Computed values

## Sr₂TmNbO₆ (space group Imm2, orthorhombic)
DFT-r2SCAN results
electron mass (along b): 0.58 m_e
electron mass (along a): 1.3 m_e
electron mass (along c): 1.4 m_e